DFT (PBEsol) gives a neutral Zn-on-Hg antisite (ZnHg) (site 1 of 2) in HgZn2S3 (#146) (24-atom cell, chemical potentials of the pure elements) a defect formation energy of -1.35 eV.
DFT-LDA gives a neutral Cd vacancy (next to 2 S and 2 Se) in Cd4SSe3 (Amm2) (32-atom cell, from the pure elements) (remark: doubtful: it includes the strain energy of another functional's geometry) a defect formation energy of 3.68 eV.
DFT (PBEsol) predicts that a neutral Ga vacancy (VGa) (site 2 of 2) in BaGa4O7 (#15) (24-atom cell, chemical potentials of the pure elements) has a defect formation energy of 10.01 eV.
r2SCAN meta-GGA gives a neutral Be-on-As antisite (BeAs) in BeGePAs (#24) (64-atom cell, chemical potentials of the pure elements) a defect formation energy of 2.99 eV.
r2SCAN+rVV10 predicts that a neutral C-on-Cl antisite (CCl) in RbNiC2N2Cl (#139) (28-atom cell, chemical potentials of the pure elements) has a defect formation energy of 8.32 eV.
HSE06 hybrid DFT predicts that a neutral Ta vacancy (VTa) (site 1 of 3) in Zr3Ta3Al2C4 (#156) (36-atom cell, chemical potentials of the pure elements) (remark: doubtful: it includes the strain energy of another functional's geometry) has a defect formation energy of 4.33 eV.
DFT (PBEsol) predicts that a neutral In vacancy (site 3 of 8) in In8P5As3 (P3m1) (48-atom cell, from the pure elements) has a defect formation energy of 3.25 eV.
PET-MAD-S 1.6 (machine-learned potential) predicts that a neutral Sc vacancy (VSc) (3-fold site) in Sc4P3Te (#194) (48-atom cell, chemical potentials of the pure elements) has a defect formation energy of 2.90 eV.
HSE06 hybrid DFT predicts that a neutral Mo-on-Zr antisite (MoZr) (site 1 of 2) in Zr2TaMoC4 (#1) (32-atom cell, chemical potentials of the pure elements) (remark: doubtful: it includes the strain energy of another functional's geometry) has a defect formation energy of 2.25 eV.
PET-OMAD-S (machine-learned potential) gives a neutral Al interstitial (Al_{i}) in ordered Zr3In0.25Al0.75 (#123) (32-atom cell, chemical potentials of the pure elements) a defect formation energy of 3.22 eV.
SevenNet-0 (machine-learned potential) gives a neutral As vacancy (VAs) in NaZr2AsTe2 (#166) (24-atom cell, chemical potentials of the pure elements) a defect formation energy of 3.43 eV.
r2SCAN+rVV10 predicts that a neutral Cd-on-Pb antisite (CdPb) (site 3 of 3) in Pb3CdSn2Se6 (#1) (24-atom cell, chemical potentials of the pure elements) has a defect formation energy of 0.20 eV.
r2SCAN meta-GGA gives a neutral Pt vacancy (next to 4 Co, 2 Ni and 6 Pt) in CoPt2Ni (Pmm2) (32-atom cell, from the pure elements) a defect formation energy of 1.70 eV.
DFT (PBEsol) predicts that a neutral S vacancy (VS) in Cu2InAlSSe3 (#1) (40-atom cell, chemical potentials of the pure elements) has a defect formation energy of 2.88 eV.
r2SCAN meta-GGA gives a neutral In vacancy (VIn) (site 1 of 5) in In5Al2P4Sb3 (#8) (42-atom cell, chemical potentials of the pure elements) a defect formation energy of 1.90 eV.
r2SCAN meta-GGA gives a neutral V vacancy (4-fold site) in ZnV2O4 (R3m) (28-atom cell, from the pure elements) a defect formation energy of 3.27 eV.
DFT (PBEsol) gives a neutral O vacancy (Vac_{O}) (site 1 of 4) in V3MnO8 (#5) (24-atom cell, chemical potentials of the pure elements) (remark: not the ground state) a defect formation energy of 5.32 eV.
HSE06 hybrid DFT predicts that a neutral Pt vacancy (VPt) (site 1 of 4) in YPt9Ga2 (#123) (24-atom cell, chemical potentials of the pure elements) (remark: doubtful: it includes the strain energy of another functional's geometry) has a defect formation energy of 1.78 eV.
DFT (PBEsol) gives a neutral Pt vacancy (VPt) in Ta3Pt (#223) (supercell size: 32 atoms, chemical potential limit: Ta-rich) a defect formation energy of 3.33 eV.
MS1 predicts that a neutral Sn vacancy in Cs2SnHgBr6 (Fm-3m) (40-atom cell, from the pure elements) (remark: doubtful: it includes the strain energy of another functional's geometry) has a defect formation energy of 0.71 eV.
r2SCAN meta-GGA gives a neutral In vacancy (VIn) in InGa3AlP5 (#1) (40-atom cell, chemical potentials of the pure elements) a defect formation energy of 4.37 eV.
PET-OMAD-S (machine-learned potential) predicts that a neutral Au-on-In antisite (5-fold site) in BaAuIn3 (I4mm) (25-atom cell, from the pure elements) has a defect formation energy of -0.10 eV.
PET-OMat-S (machine-learned potential) predicts that a neutral Cu vacancy (VCu) in AgCu2 (#139) (supercell size: 27 atoms, chemical potential limit: Cu-rich) has a defect formation energy of 0.70 eV.
DFT (PBEsol) gives a neutral Si-on-Cu antisite (SiCu) (next to 6 Cu and 6 Si) in Cu3Si2 (#166) (supercell size: 35 atoms, chemical potential limit: Si-rich) a defect formation energy of 1.02 eV.